## NiK2F5 (space group P4/mmm)
r2SCAN+U results
E(lowest non-FM order) − E(FM): -81 meV per magnetic atom